Simulation summary

* ordered Ta₁.₅Nb₁.₅CP₂ in #164: DFT (PBEsol) average volume per atom 14.2 Å³/atom